PET-OMat-S (machine-learned potential) run on Ga3AlN3Sb in Cm finished: lowest optical phonon at the zone centre (negative if imaginary) = 110.4 cm⁻¹